Computed values

crystal; space group; functional; result
BaSr2Sn6; P6/mmm; DFT (r2SCAN); "imaginary part of the dielectric constant due to interband transitions at 3 eV 11; imaginary part of the dielectric constant due to interband transitions at 5 eV 6.3"
Sc4Pd3Ge; R-3m; DFT (r2SCAN); "imaginary part of the dielectric constant due to interband transitions at 0.5 eV 35; imaginary part of the dielectric constant due to interband transitions at 0.75 eV 34; imaginary part of the dielectric constant due to interband transitions at 1 eV 20; imaginary part of the dielectric constant due to interband transitions at 1.25 eV 15; imaginary part of the dielectric constant due to interband transitions at 1.5 eV 11; imaginary part of the dielectric constant due to interband transitions at 2 eV 8.1"